First-principles data

| Crystal | Space group | Case | Theory | Result |
|---|---|---|---|---|
| orthorhombic BaMgO₂ (0 1 0) | No. 62 | film thickness 8.7 Å | r2SCAN | VBM depth below vacuum 3.8 eV |
| Cr3Si-type Mo₃Si | - | Fe substitutional on Si (Fe(Si)), site fraction 1/8 | HSE06 | substitution energy E_sub 1.7 eV |
| monoclinic MoNbSe₆W | No. 8 | N substitutional on Se (N(Se)) (site 3 of 6), site fraction 1/18 | HSE12s | density of states within about 0.4 eV of the Fermi energy 0.280 states/eV per atom |
| monoclinic Ag₂O₄SiZn | No. 7 | Au substitutional on Zn (Au(Zn)), site fraction 1/4 | MS0 | calculated E_gap (HOMO-LUMO) 0.156 eV |